## ScMg3 [Pm-3m]
r2SCAN results
net magnetic moment: 0.00 μB/atom

## CeNa₃Sb₂S₆ [No. 12]
r2SCAN results
net magnetic moment: 0.08 μB/atom

## nickel platinum germanide Ni₇Pt₄Ge [No. 8]
r2SCAN results
net magnetic moment: 0.48 μB/atom

## CrNb3Se6 [P6322]
r2SCAN results
net magnetic moment: 0.30 μB/atom